Compound	Case	Method	In displacement from the ideal lattice site, charge state +1 [Å]
t-HfO2	In substituting for Hf	DD-RSH-CAM	0.14